First-principles data

Calculations on triclinic ReScMgO₆ [No. 2] with r2SCAN+rVV10 yield a shear modulus G of 40 GPa and an elastic modulus (E) of 99 GPa.
With r2SCAN+rVV10, we obtain for trigonal BeYTlBr₇ [No. 147] a heat of formation of -1.4 eV/atom.
With r2SCANh, we obtain for HgSi2O5 [P1] a computed bandgap energy of 4.9 eV.
With DFT (r2SCAN), we obtain for hexagonal Ir₃GdSi₂ [No. 191] a maximum atomic magnetic moment μ_max of 7.04 Bohr magnetons, a saturation magnetization of 0.00 T, a Fermi-level spin polarization magnitude of 0.0 % and an energy of the lowest non-ferromagnetic order relative to the ferromagnetic state of -2 meV per magnetic atom.